First-principles data

| formula | symmetry | system | method | ionization potential (IP) [eV] |
|---|---|---|---|---|
| TlSe-type TlInTe2 | I4/mcm | (101) surface, 5.4 Å film | PW91 | 4.80 |
| (11-20) As2 Ga1 In2 P1 surface | P3m1, trigonal | film thickness 8.4 Å | DFT-r2SCAN | 5.32 |
| CdZnTe2 | P3m1 | (11-20) surface, 11.0 Å film | DFT (LDA) | 5.49 |
| (010) Al1 As3 Ga1 In1 surface | Imm2, orthorhombic | film thickness 8.2 Å | HSE06@PBE | 5.38 |